- CaSe4Y2 [Imma], (110)-oriented surface, 14.5 Å film: MS1 EA 3.37 eV
- Al2MoO9Sr3 [P-3m1]: DD-r²SCANH calculated maximum gap around the Fermi energy 3.326 eV, calculated HOMO-LUMO energy gap ΔEHL 3.326 eV
- wurtzite aluminium arsenide [P6_3mc], As-site Ge, 1 in 24: r2SCAN calculated maximum gap around the Fermi energy 1.980 eV, calculated HOMO-LUMO energy gap ΔEHL 0.000 eV [measured: undoped AlAs (zincblende, F-43m): band gap = 2.15 eV (300 K, indirect)]
- Cu2HfSe3 [P2_1/m]: PBEsol median of the energy distribution of optical transitions 2.965 eV
- ordered Hg0.2Zn0.8Se0.6Te0.4 [C2]: HSE06 V/N 26.5 Å³/atom
- Al2Fe3Ti [P4/mmm], neutral missing Al atom, 24-atom cell: PBEsol DOS within ~0.4 eV of EF 0.946 states/eV per atom, DOS spin polarization near EF -38.71 %, net spin magnetic moment per cell 8.917 μ_B, largest on-site spin moment 1.752 μ_B
- AgAu3Bi2In2 [Pmmm]: HSE06 calculated band gap 0.00 eV
- HMgNa3O8P2 [P-1], P-site Si, 1 in 6: PBEsol substitutional energy 1.72 eV
- BrClCuO2Sr2 [I4mm], (100)-oriented surface, 7.9 Å film: HSE06 DOS within ~0.2 eV of EF 0.229 states/eV per atom
- magnesium orthovanadate (Mg3V2O8) [Cmce], O-site As (site 1 of 3), 1 in 16: PBEsol+DMFT max. long-lived d moment (PM state) 0.206 μ_B, maximum equal-time d-shell moment 1.561 μ_B
- Br4InK2Na [P2/m], neutral missing Na atom, 32-atom cell, from the pure elements: r²SCAN+D3(BJ) formation energy E_f 3.32 eV
- Hf6NiSe2 [P31m], neutral missing Hf atom (11-fold site), 27-atom cell, from the pure elements: r2SCAN formation energy E_f 1.49 eV
- Co3Fe5 [Im-3m]: HSE06 calculated band gap 0.00 eV
- Fe3Hf2Mo [R-3m], neutral Hf antisite on the Fe site, 24-atom cell, from the pure elements: r2SCAN (remark: not the ground state) formation energy E_f 0.86 eV
- Ac2S2Te [P-3m1], (11-20)-oriented surface, 4.8 Å film: HISS calculated lowest direct bandgap 3.230 eV
- YPd2Ga [Pnma], (100) surface, 10.9 Å film: HISS calculated band gap 0.00 eV